Compound, Symmetry, Case, Functional, Remark, Result
ScZr3C, "Pm-3m, cubic", using the ScZr3O cell parameters, PBEsol, -, lowest optical phonon at the zone centre (negative if imaginary) 147.9 cm⁻¹
CdGe2As2, R-3m, -, HSE06, -, density of states within about 0.2 eV of the Fermi level 0.233 states/eV per atom
barium monosilicide (BaSi), "Cmcm, orthorhombic", -, LAK, -, density of states within about 0.2 eV of the Fermi level 0.195 states/eV per atom
Mo6PtCu, Pm-3, -, PET-OMAD-S (machine-learned potential), -, bulk modulus 250 GPa
NbPtAl2, "P4/mmm, tetragonal", -, HSE06, -, calculated band gap 0.0 eV
Hf2TiNbGe2, "P-4m2, tetragonal", -, PET-OMat-S (machine-learned potential), without LO-TO splitting, highest zone-center phonon frequency 321 cm-1
Hf2TiS6, C2/m, -, optB88-vdW, doubtful: it includes the strain energy of another functional's geometry, formation energy -1.7 eV/atom
La2ZnGe, "Fm-3m, cubic", -, PBEsol, -, formation energy -0.5 eV/atom
AgCoSe2, "I-42d, tetragonal", -, MACE-MPA-0 (machine-learned potential), -, lowest optical phonon at the zone centre (negative if imaginary) 35.29 cm⁻¹
dinickel phosphide (Ni2P), "Fm-3m, cubic", -, r2SCAN, without LO-TO splitting, highest zone-center phonon frequency 366 cm-1
W2Mo2Ru3Pt, Cmm2, -, PBEsol, -, density 15.09 g/cm³; mean distance to the nearest neighbour 2.690 Å; lattice constant a 5.541 Å; lattice constant b 8.846 Å; lattice constant c 4.750 Å; mean distance from the Ru site to its 12 nearest neighbours 2.742 Å
Hf2CrN3, "Immm, orthorhombic", (001) plane strained biaxially by +0.75%, r2SCAN, without LO-TO splitting, highest zone-center phonon frequency 638 cm-1